Calculated properties

diamond cubic Si (Fd-3m, no. 227), substitutional B neighboring substitutional N (B_Si–N_Si), charge -1, spin 1/2, about C3v symmetry, nucleus: Si with 4 Si at 2.36 to 2.38 Å, 3.78 Å from the atom with the most spin, mean of 6 alike by PBEsol on HSE06 geometries (remark: sensitive to the k-mesh; the isotropic part lacks core polarization) => A_iso(²⁹Si) -6.63 MHz, ²⁹Si anisotropic hyperfine parameter b (with A∥ = a + 2b) -0.90 MHz